Simulation summary

Calculations on Rh(111) with 25% of its top-layer atoms replaced by Ge with GGA-PBEsol (remark: the added element's arrangement is assumed) yield a d-band center position of Rh in the first atomic layer, with E<sub>F</sub> as zero of -1.76 eV.